Computed values

1. a Si vacancy near the interface of SiO2 on the polar faces of 4H-SiC, 3.2 Å into the 4H-SiC from interface 1, the Si face, (0001), of 4H-SiC against SiO2: hybrid DFT (HSE06) (remark: one site in one model; a metastable level; the defect moves or rebonds away from this site; this method missed its lab check) transition level above valence band of 4H-SiC (+1/0) 2.29 eV, transition level above valence band of 4H-SiC (0/-1) 1.45 eV